Within PET-OMat-S (machine-learned potential), Pb3CdTe4 (C2/m) is found to have a formation energy from the elements of -0.38 eV per atom.

GeWO5 (Pmma) was studied in PET-OMat-S (machine-learned potential), where its highest zone-center phonon frequency of the computed cell equals 935.4 1/cm.

Within SevenNet-0 (machine-learned potential), a (100)-oriented surface of Sn2La (Cmmm) (4.5-Å-thick slab) is found to have a specific surface energy of 0.72 J/m².

Within PBE, a (001)-oriented surface of karrooite (Ti2MgO5) (Cmcm) (10.1-Å-thick slab) is found to have a conduction band minimum below the vacuum level of 3.93 eV.

Neutral V(F) (next to 6 Cs) in ordered Cs0.75Rb0.25F (Pm-3m) (supercell size: 32 atoms, reference: pure elements) was studied in SevenNet-0 (machine-learned potential), where its formation energy equals 3.60 eV.

Within PBEsol, a (110) film of GeSe2 (about 7 Å thick, with O for the outermost Se) is found to have a work function φ of 4.86 eV.

Neutral V(Se) (site 2 of 4) in MoSSe (P3m1) (36-atom simulation cell) was studied in PBE+D3(BJ), where its average outward displacement of the defect's nearest neighbors equals -0.030 Å and its maximum host-atom displacement equals 0.033 Å.

Within PBEsol, NaY2CuS4 (Cmcm) is found to have a lattice parameter along the a axis of 3.854 Å, a unit-cell parameter b of 12.88 Å and a lattice constant c of 13.47 Å.

Ti2WNbO8 (Cm) was studied in r2SCAN, where its atomic volume equals 12.4 Å3/atom.

A (001) film of Fe2Co (about 12 Å thick ({110} on the underlying cubic axes), with Ru for the outermost Fe) was studied in PBEsol, where its work function φ equals 5.31 eV.

A (100)-oriented surface of PtIrGe2 (Pmn2_1) (7.4-Å-thick slab) was studied in rev-vdW-DF2, where its calculated E_g equals 0.00 eV.

Co6Ru (C2/m) was studied in PBEsol, where its total magnetic moment per atom equals 1.15 μB/atom.